Simulation summary

According to r2SCAN, a Ga atom (neighbours O at 1.89, 1.90, 1.94, 2.03, 2.14 and 2.35 Å; nearest metal Ga at 2.84 Å; 2.49 Å from the defect) at interstitial H (charge +1; as a hydroxyl; nearest metals Ga at 2.3 Å, Ga at 2.5 Å, Ga at 2.5 Å, Ga at 2.7 Å and Ga at 3.2 Å) in amorphous oxide of In and Ga in the atomic ratio 1:5 (remark: such values missed their lab check; a learned potential made the glass) has a ⁷¹Ga quadrupolar coupling constant C_Q of -25.9 MHz and an EFG tensor asymmetry of 0.42.
According to r2SCAN, a Ga atom (bonded to 4 O; 3.61 Å from the defect) at an O vacancy (charge 0; the missing O was bonded to 3 Ga; nearest metals Ga at 1.4 Å, Ga at 1.6 Å, Ga at 2.3 Å, Ga at 3.1 Å and Ga at 3.6 Å) in am-Ga2O3 (remark: such values missed their lab check; a learned potential made the glass) has a ⁷¹Ga quadrupolar coupling constant C_Q of 17.9 MHz and an EFG tensor asymmetry of 0.76.
According to LAK on r2SCAN geometries, a Ga atom (bonded to 4 O; 2.93 Å from the defect) at an O vacancy holding two H (charge +2; as one H on metal and a hydroxyl; the missing O was bonded to 2 In and 1 Ga; nearest metals Ga at 1.8 Å, In at 2.1 Å, In at 2.5 Å, Ga at 2.9 Å and Zn at 3.1 Å) in a-InGaZnO (In:Ga:Zn = 2:3:1) (remark: such values missed their lab check; a learned potential made the glass) has a ⁷¹Ga quadrupolar coupling constant C_Q of 8.4 MHz.
At the LAK on r2SCAN geometries level, a Ga atom (bonded to 4 O; 3.92 Å from the defect) at interstitial H (charge -1; as a hydroxyl; nearest metals Ga at 2.2 Å, Zn at 2.5 Å, Ga at 2.5 Å, Ga at 2.7 Å and Ga at 3.1 Å) in amorphous Ga-Zn oxide (Ga:Zn = 5:1) (remark: such values missed their lab check; a learned potential made the glass; metals trap two of the electrons; includes a lasting rearrangement of the glass) shows a ⁷¹Ga quadrupolar coupling constant C_Q of -16.6 MHz.